Simulation summary

## Ni5ZrSi (P4/mmm, no. 123), Pt_Ni center (12-fold site), 1/20 substitution
HISS results
density of states within about 0.4 eV of the Fermi energy: 0.222 states/eV per atom

## RhLaSi2 (P21/m, no. 11)
rev-vdW-DF2 results
density of states within about 0.4 eV of the Fermi energy: 0.562 states/eV per atom

## NiPd2 (I4/mmm, no. 139), neutral Vac_Ni center, 27-atom host supercell
DFT (PBEsol) results
density of states within about 0.4 eV of the Fermi energy: 1.495 states/eV per atom
spin polarisation in the vicinity of the Fermi level: -41.81 %
largest local spin magnetic moment μ_spin: 0.881 μB

## Sn2Ge5C (Pm)
DFT (PBEsol) results
density of states within about 0.4 eV of the Fermi energy: 0.190 states/eV per atom